Calculated properties

When holes in CoSb2 (Pnnm) is calculated with HSE06 + spin-orbit coupling, the Seebeck coefficient at 300 K (doping 1e+18 per cm³) is 0 μV/K, the Seebeck coefficient at 300 K (doping 1e+19 per cm³) is 0 μV/K, the Seebeck coefficient at 300 K (doping 1e+20 per cm³) is 0 μV/K and the Seebeck coefficient at 300 K (doping 1e+21 per cm³) is 1 μV/K.

When holes in NbFeSb (F-43m) is calculated with r2SCAN + spin-orbit coupling (remark: The undoped crystal's own electrons and holes change the coefficient by 10 μV/K or more up to 10¹⁸ per cm³ at 600 K and up to 10¹⁹ at 900 K, and the second set's often at heavier doping and lower temperature too. Those values, of which some even have their sign reversed, hang on the gap, and on giving electrons and holes the same relaxation time. HSE06 gives these bands a gap of 1.25 eV), the Seebeck coefficient at 300 K (doping 1e+18 per cm³) is 676 μV/K, the Seebeck coefficient at 300 K (doping 1e+19 per cm³) is 478 μV/K, the Seebeck coefficient at 300 K (doping 1e+20 per cm³) is 283 μV/K and the Seebeck coefficient at 300 K (doping 1e+21 per cm³) is 112 μV/K.